isolated iodine adatom on an unsupported 2H-MoTe2 monolayer; dielectric-dependent range-separated hybrid r2SCAN (remark: a further charge may be stable); highest stable charge 1 e; lowest stable charge -1 e
argutite (germanium oxide), Ir_{Ge}; DD-RSH-CAM (remark: a charge may not be stable); highest stable charge 3 e
Al4Sb3As (space group P-43m), interstitial Pd, an ordered alloy; r2SCAN+rVV10 with HSE06 band edges (remark: a lower state may be missing); highest stable charge 1 e; lowest stable charge 0.00 e
orthorhombic MgZnO2 (space group Pmc21), Pb_{Mg}, ordered alloy; DD-RSH-CAM (remark: a further charge may be stable); highest stable charge 2 e; lowest stable charge 0.00 e